Simulation summary

rhombohedral TiSn3S6Se2 (R-3m, rhombohedral) / LC-ωPBE+SOC / calculated smallest direct gap 5.595 eV